Computed values

PBEsol on r2SCAN geometries predicts that In on Ir's site in IrO2 (space group P42/mnm) (remark: not checked against measurements) has a solution energy (against bulk In and bulk Ir) of -1.27 eV. PBEsol on rescaled r2SCAN geometries predicts that an interstitial C atom in Ta₂N (space group P3̄1m) (lowest-energy site, diamond reference for C) (remark: not checked against measurements; the lowest interstitial has a host atom off its site, which may take a high barrier to reach; in the undisturbed crystal it would dissolve less, bind to vacancies more strongly and perhaps move faster) has a solution energy (without zero-point energy) of -0.30 eV. r²SCAN predicts that Zn on B's site in ZrB2 (space group P6/mmm) (remark: not checked against measurements; may not be converged with the cell's size) has a solution energy (against bulk Zn and bulk B) of 2.77 eV. RPBE on r2SCAN geometries predicts that interstitial Re in MoSi2 (space group I4/mmm) (remark: not checked against measurements; may not be converged with the cell's size; it pushes an atom of Mo off its site) has a solution energy (against bulk Re) of 7.14 eV. PBEsol on r2SCAN geometries predicts that an extra Sr atom in amorphous AlN (charge 0, mean over cells' lowest sites) (remark: not checked against measurements; a learned potential made the glass; charge or spin leaves the guest in some cells; the glass settled further in some cells) has a solution energy (against bulk Sr) of 0.69 eV and a solution energy (against a free Sr atom) of -1.13 eV. r2SCAN+rVV10 on rescaled r2SCAN geometries predicts that an interstitial O atom in NiSi₂ (space group Fm3̄m) (lowest-energy site, O coordinated by 2 Si and 1 Ni, relative to gas-phase O₂) (remark: not checked against measurements) has a solution energy (without zero-point energy) of -1.07 eV and a solution energy (with zero-point energy from r2SCAN) of -1.02 eV. r2SCAN on r2SCAN+rVV10 geometries gives one H2 molecule in amorphous-phase Na₂Si₂O₅ (most favorable site in one cell, center to nearest glass atom 2.47 Å before insertion, shortest contact after insertion 2.36 Å for H–O) (remark: not checked against measurements; a learned potential made the glass; bonds of the glass change) a solution energy (from the free gas, negative if bound) of -0.05 eV. r2SCAN+rVV10 on r2SCAN geometries predicts that an extra Co atom in amorphous SiOₓ with x = 1.75 (charge +2, Fermi level at mid-gap, mean over cells' lowest sites) (remark: not checked against measurements; the glass is a bond-switching model) has a solution energy (against bulk Co) of 5.10 eV and a solution energy (against a free Co atom) of 0.20 eV. PBEsol on rescaled r2SCAN geometries gives interstitial Cl in TiAl (space group P4/mmm) (most stable site, Cl next to 1 Al and 4 Ti, host Al displaced off the lattice sites, Cl taken from Cl2 gas) (remark: not checked against measurements; run without spin, though r2SCAN would give the crystal moments) a solution energy (without zero-point energy) of 1.58 eV and a solution energy (with zero-point energy from r2SCAN) of 1.63 eV. r2SCAN+rVV10 on r2SCAN geometries gives scandium interstitial in amorphous La₂O₃ (q = +3, EF = Eg/2 above the VBM, average of the lowest-energy sites of all cells) (remark: not checked against measurements; a learned potential made the glass; the glass settled further in some cells) a solution energy (against bulk Sc) of -6.85 eV and a solution energy (against a free Sc atom) of -11.04 eV. optB86b-vdW on r2SCAN geometries gives an In dopant on an Al site in Mo₃Al (space group Pm3̄n) (chemical potentials bounded by the elemental phases or spontaneous vacancy formation, competing compounds not considered) (remark: not checked against measurements) a solution energy (Mo-rich, In from bulk In) of 0.75 eV and a solution energy (Al-rich, In from bulk In) of 1.66 eV. r²SCAN predicts that Os on Cu's site in CuAl2 (space group I4/mcm) (rich limits set by the pure elements or spontaneous vacancies, ignoring other compounds) (remark: not checked against measurements) has a solution energy (Cu-rich, Os from bulk Os) of -0.49 eV and a solution energy (Al-rich, Os from bulk Os) of -0.97 eV.